First-principles data

[hybrid DFT (HSE06)] α-quartz silicon(IV) oxide, interstitial hydrogen adjacent to silicon-site gallium, charge +1, spin 1/2, about C1 symmetry, nucleus: H with 1 O at 0.98 Å, part of the defect, 3.49 Å from the atom with the most spin (remark: HSE06, which gave the structure, may spread the hole too far): principal ¹H hyperfine value (smallest in size) = -1.15 MHz, principal ¹H hyperfine value (middle in size) = -1.51 MHz, principal ¹H hyperfine value (largest in size) = 2.84 MHz
[hybrid DFT (HSE06)] cubic indium sesquioxide, interstitial oxygen adjacent to interstitial hydrogen, charge 0, spin 1/2, about C1 symmetry, nucleus: H with 1 O at 0.98 Å, part of the defect, 3.44 Å from the atom with the most spin (remark: this charge is never the stable one): principal ¹H hyperfine value (smallest in size) = -0.65 MHz, principal ¹H hyperfine value (middle in size) = -1.41 MHz, principal ¹H hyperfine value (largest in size) = 4.21 MHz
[hybrid DFT (HSE06)] 3C-carborundum [#216], interstitial hydrogen adjacent to a vacant silicon site, 3C polytype, charge -1, spin 1, about C3v symmetry, nucleus: H with 1 C at 1.10 Å, part of the defect, 2.5 Å from the atom with the most spin: principal ¹H hyperfine value (smallest in size) = -0.13 MHz, principal ¹H hyperfine value (middle in size) = -0.13 MHz, principal ¹H hyperfine value (largest in size) = 1.26 MHz
[hybrid DFT (HSE06)] rutile germanium oxide, interstitial hydrogen adjacent to a vacant germanium site, charge -2, spin 1/2, about Cs symmetry, nucleus: H with 1 O at 0.98 Å, part of the defect, 2.95 Å from the atom with the most spin: principal ¹H hyperfine value (smallest in size) = -2.12 MHz, principal ¹H hyperfine value (middle in size) = -2.79 MHz, principal ¹H hyperfine value (largest in size) = 4.98 MHz
[hybrid DFT (HSE06)] HfZrO4 [Pc], interstitial H next to interstitial H, polar orthorhombic phase, Hf and Zr in alternate (001) planes, charge -1, spin 1/2, about C1 symmetry, nucleus: H with 1 H at 0.82 Å, 2 Zr at 2.10 to 2.53 Å and 1 Hf at 2.31 Å, part of the defect, 2.1 Å from the atom with the most spin (remark: this charge is never the stable one): principal ¹H hyperfine value (smallest in size) = 139 MHz, principal ¹H hyperfine value (middle in size) = 150 MHz, principal ¹H hyperfine value (largest in size) = 174 MHz
[hybrid DFT (HSE06)] β-trisilicon tetranitride [#176], interstitial hydrogen adjacent to silicon on the nitrogen site, charge +1, spin 1/2, on the N site with 3 Si at a mean 1.74 Å, about Cs symmetry, nucleus: H with 1 Si at 1.47 Å, part of the defect, 1.47 Å from the atom with the most spin (remark: this charge is never the stable one): principal ¹H hyperfine value (smallest in size) = -7.19 MHz, principal ¹H hyperfine value (middle in size) = -16.3 MHz, principal ¹H hyperfine value (largest in size) = -20.8 MHz
[hybrid DFT (HSE06)] elemental silicon, interstitial hydrogen adjacent to a substitutional silver impurity, charge +1, spin 1/2, about C1 symmetry, nucleus: H with 1 Si at 1.55 Å and 1 Ag at 1.77 Å, part of the defect, 2.97 Å from the atom with the most spin: principal ¹H hyperfine value (smallest in size) = -4.17 MHz, principal ¹H hyperfine value (middle in size) = -11.1 MHz, principal ¹H hyperfine value (largest in size) = -13.6 MHz
[hybrid DFT (HSE06)] alpha-aluminium oxide, interstitial hydrogen adjacent to aluminum-site magnesium, charge +2, spin 1, about C1 symmetry, nucleus: H with 1 O at 0.99 Å, part of the defect, 2.9 Å from the atom with the most spin: principal ¹H hyperfine value (smallest in size) = -1.50 MHz, principal ¹H hyperfine value (middle in size) = -3.63 MHz, principal ¹H hyperfine value (largest in size) = 4.31 MHz
[hybrid DFT (HSE06)] monoclinic hafnium dioxide, interstitial hydrogen adjacent to hafnium-site aluminum, charge +1, spin 1/2, about C1 symmetry, nucleus: H with 1 O at 0.97 Å, part of the defect, 3.09 Å from the atom with the most spin (remark: a lower, rearranged state exists): principal ¹H hyperfine value (smallest in size) = -1.52 MHz, principal ¹H hyperfine value (middle in size) = 3.66 MHz, principal ¹H hyperfine value (largest in size) = -3.99 MHz
[hybrid DFT (HSE06)] disilicon dinitride oxide [#36], interstitial hydrogen adjacent to a vacant nitrogen site, charge -1, spin 1/2, about C1 symmetry, nucleus: H with 1 Si at 1.54 Å, part of the defect, 1.54 Å from the atom with the most spin (remark: this charge is never the stable one): principal ¹H hyperfine value (smallest in size) = 92.6 MHz, principal ¹H hyperfine value (middle in size) = 103 MHz, principal ¹H hyperfine value (largest in size) = 108 MHz
[hybrid DFT (HSE06)] tetragonal strontium titanium oxide [#140], interstitial hydrogen adjacent to a vacant strontium site, charge 0, spin 1/2, about C1 symmetry, nucleus: H with 1 O at 0.97 Å, part of the defect, 3.6 Å from the atom with the most spin (remark: this charge is never the stable one; some of the distortion may be the host's own): principal ¹H hyperfine value (smallest in size) = -1.42 MHz, principal ¹H hyperfine value (middle in size) = -1.53 MHz, principal ¹H hyperfine value (largest in size) = 2.96 MHz
[hybrid DFT (HSE06)] zinc-blende SiGe [#216], interstitial hydrogen adjacent to a vacant silicon site, an ordered alloy, charge -2, spin 1/2, about Cs symmetry, nucleus: H with 1 Ge at 1.54 Å, part of the defect, 2.69 Å from the atom with the most spin: principal ¹H hyperfine value (smallest in size) = 0.75 MHz, principal ¹H hyperfine value (middle in size) = 1.10 MHz, principal ¹H hyperfine value (largest in size) = -4.51 MHz